First-principles data

Lu2Cu2In in P4/mbm was studied in r²SCAN, where its per-atom electron population of the occupied In(5s) states equals 1.1, its occupied In 5s band center relative to the Fermi level equals -5.92 eV, its per-atom electron population of the occupied In(5p) states equals 2.5 and its occupied In 5p band center relative to the Fermi level equals -2.40 eV.
BiSbF8 in P21/m, No. 11 was studied in r²SCAN+rVV10, where its per-atom electron population of the occupied Bi(6s) states equals 1.9, its band center ε_6s − E_VBM of occupied Bi states equals -6.86 eV, its per-atom electron population of the occupied Bi(6p) states equals 0.9, its band center ε_6p − E_VBM of occupied Bi states equals -3.75 eV, its per-atom electron population of the occupied Sb(5s) states equals 0.6 and its band center ε_5s − E_VBM of occupied Sb states equals -8.27 eV.
ZnCoF6 in P-31c, No. 163 was studied in r²SCAN+U, where its per-atom electron population of the occupied Zn(3d) states equals 9.9, its band center ε_3d − E_VBM of occupied Zn states equals -2.84 eV, its per-atom electron population of the occupied Co(3d) states equals 6.7, its band center ε_3d − E_VBM of occupied Co states equals -3.54 eV, its per-atom electron population of the occupied F(2p) states equals 5.6 and its band center ε_2p − E_VBM of occupied F states equals -2.35 eV.
Within r²SCAN, Cs3Mg2H7 in I4/mmm, No. 139 is found to have a per-atom electron population of the occupied Cs(5p) states of 6.0, a band center ε_5p − E_VBM of occupied Cs states of -7.62 eV, a per-atom electron population of the occupied H(1s) states of 1.6 and a band center ε_1s − E_VBM of occupied H states of -1.23 eV.
Zr4CON2 in P2/m, No. 10 was studied in r²SCAN, where its per-atom electron population of the occupied Zr(4d) states equals 2.6, its occupied Zr 4d band center relative to the Fermi level equals -4.12 eV, its per-atom electron population of the occupied C(2p) states equals 3.3, its occupied C 2p band center relative to the Fermi level equals -3.82 eV, its per-atom electron population of the occupied O(2p) states equals 5.0 and its occupied O 2p band center relative to the Fermi level equals -6.90 eV.
Within r²SCAN+rVV10, Na3Y2ScTe6 in C2/m is found to have a per-atom electron population of the occupied Y(4d) states of 1.8, a per-atom electron population of the occupied Sc(3d) states of 1.6, a band center ε_3d − E_VBM of occupied Sc states of -2.04 eV, a per-atom electron population of the occupied Te(5s) states of 1.7, a band center ε_5s − E_VBM of occupied Te states of -10.41 eV and a per-atom electron population of the occupied Te(5p) states of 4.8.
CuNiMnO4 in Imma was studied in r²SCAN+U, where its per-atom electron population of the occupied Cu(3d) states equals 9.2, its band center ε_3d − E_VBM of occupied Cu states equals -3.55 eV, its per-atom electron population of the occupied Ni(3d) states equals 8.2, its band center ε_3d − E_VBM of occupied Ni states equals -2.70 eV, its per-atom electron population of the occupied Mn(3d) states equals 4.8 and its band center ε_3d − E_VBM of occupied Mn states equals -4.54 eV.
Within r²SCAN, ScTi2Ru in Immm, No. 71 is found to have a per-atom electron population of the occupied Sc(3d) states of 1.8, an occupied Sc 3d band center relative to the Fermi level of -1.75 eV, a per-atom electron population of the occupied Ti(3d) states of 2.9, an occupied Ti 3d band center relative to the Fermi level of -1.49 eV, a per-atom electron population of the occupied Ru(4d) states of 7.5 and an occupied Ru 4d band center relative to the Fermi level of -2.68 eV.
Cs2(SeH)I in P21/m, No. 11 was studied in r²SCAN+rVV10, where its per-atom electron population of the occupied I(5p) states equals 5.7 and its band center ε_5p − E_VBM of occupied I states equals -1.41 eV.
Within r²SCAN, BaSrNb4O12 in P4/mmm is found to have a per-atom electron population of the occupied Ba(5p) states of 5.9, a band center ε_5p − E_VBM of occupied Ba states of -10.36 eV, a per-atom electron population of the occupied Nb(4d) states of 2.5, a band center ε_4d − E_VBM of occupied Nb states of -3.74 eV, a per-atom electron population of the occupied O(2p) states of 4.9 and a band center ε_2p − E_VBM of occupied O states of -2.32 eV.
Ca2Sc3Pt4 in P21/c, No. 14 was studied in r²SCAN, where its per-atom electron population of the occupied Sc(3d) states equals 1.8, its occupied Sc 3d band center relative to the Fermi level equals -2.65 eV, its per-atom electron population of the occupied Pt(5d) states equals 9.2 and its occupied Pt 5d band center relative to the Fermi level equals -3.52 eV.
Within r²SCAN, Pd3Au2Sn2 in C2/m, No. 12 is found to have a per-atom electron population of the occupied Pd(4d) states of 9.4, an occupied Pd 4d band center relative to the Fermi level of -3.06 eV, a per-atom electron population of the occupied Au(5d) states of 9.7, an occupied Au 5d band center relative to the Fermi level of -4.71 eV, a per-atom electron population of the occupied Sn(5s) states of 1.5 and an occupied Sn 5s band center relative to the Fermi level of -7.83 eV.
Ni5CuGa2 in Pbam, No. 55 was studied in r²SCAN, where its per-atom electron population of the occupied Ni(3d) states equals 8.9, its occupied Ni 3d band center relative to the Fermi level equals -1.77 eV, its per-atom electron population of the occupied Cu(3d) states equals 9.7, its occupied Cu 3d band center relative to the Fermi level equals -3.19 eV, its per-atom electron population of the occupied Ga(4s) states equals 1.3 and its occupied Ga 4s band center relative to the Fermi level equals -7.35 eV.
C8H5NO3 in P21/c, No. 14 was studied in r²SCAN+rVV10, where its per-atom electron population of the occupied C(2p) states equals 2.6, its band center ε_2p − E_VBM of occupied C states equals -5.48 eV, its per-atom electron population of the occupied H(1s) states equals 0.7, its band center ε_1s − E_VBM of occupied H states equals -6.89 eV, its per-atom electron population of the occupied O(2p) states equals 4.2 and its band center ε_2p − E_VBM of occupied O states equals -5.34 eV.
ZrAs2 (zirconium diarsenide) in Pnma, No. 62 was studied in r²SCAN, where its per-atom electron population of the occupied Zr(4d) states equals 3.0, its occupied Zr 4d band center relative to the Fermi level equals -3.24 eV, its per-atom electron population of the occupied As(4s) states equals 1.6, its occupied As 4s band center relative to the Fermi level equals -11.39 eV, its per-atom electron population of the occupied As(4p) states equals 3.5 and its occupied As 4p band center relative to the Fermi level equals -3.72 eV.
Within r²SCAN, YMgCu in Pnma, No. 62 is found to have a per-atom electron population of the occupied Y(4d) states of 2.6, an occupied Y 4d band center relative to the Fermi level of -1.64 eV, a per-atom electron population of the occupied Cu(3d) states of 9.7 and an occupied Cu 3d band center relative to the Fermi level of -3.06 eV.